Simulation summary

According to PBEsol, trigonal Ca₃O₂Se (space group P3̄m1) has an electron effective mass of 0.47 m₀.
At the PBEsol level, monoclinic BiAl₃O₆ (space group Cm) shows an electron effective mass of 1.19 m₀.
According to PBE, tetragonal CsPbFBr₂ (space group P4/mmm) (-2.25% uniaxial strain parallel to [110]) has an electron effective mass of 0.26 m₀.
At the PBE level, orthorhombic In₅PS₄Cl₂ (space group Amm2) (remark: doubtful) shows an electron effective mass of 0.81 m₀.
At the LDA level, rhombohedral GaAlO₃ (space group R3c) (under biaxial strain of +1% in the (0001) plane) shows an electron effective mass of 0.34 m₀.
At the r2SCAN level, Cs2InScH6 (space group Fm-3m) (remark: doubtful) shows an electron effective mass of 0.85 m₀.
According to MS2, GeSiO4 (space group I-4) has an electron effective mass of 0.53 m₀.
According to PBEsol, monoclinic Li₄VCO₆ (space group C2) (remark: doubtful) has an electron effective mass of 6.00 m₀.
According to AM05, trigonal MgNiO₂ (space group P3m1) (remark: doubtful) has an electron effective mass of 2.71 m₀.
According to PBEsol, trigonal Cs₂CuGaCl₆ (space group P3̄m1) has an electron effective mass of 0.85 m₀.
According to PBEsol, double perovskite LiLa₂TaO₆ has an electron effective mass of 2.16 m₀.
At the MS2 level, a 2D sheet of Bi₅SbSeTe₈ (+1% in-plane biaxial strain) shows an electron effective mass of 0.10 m₀.
According to WC, cotunnite-type CaH2 (space group Pnma) (-1.6% biaxial strain in the (010) plane) (remark: doubtful: the result may have an error that comes from the set-up or the analysis) has an electron effective mass of 0.72 m₀.
At the PBE level, trigonal BeMg₃O₄ (space group P3m1) shows an electron effective mass of 0.38 m₀.
At the r2SCAN+D3(BJ) level, Al7PAs6 (space group R3) shows an electron effective mass of 0.31 m₀.
At the LDA level, LaYAl2O6 (space group I-42m) shows an electron effective mass of 0.63 m₀.